Q: What does r2SCAN with HSE06 band edges give for Al vacancy in Ru3Al2Si3 [P-1] (site 2i at 0.42 0.67 0.06, in the growth that favours it most)?
A: The formation energy with Fermi level at valence band top (charge 0) is 1.94 eV, the formation energy with Fermi level at valence band top (charge -1) is 1.94 eV, the formation energy with Fermi level at valence band top (charge -2) is 1.95 eV and the formation energy with Fermi level at valence band top (charge -3) is 1.97 eV.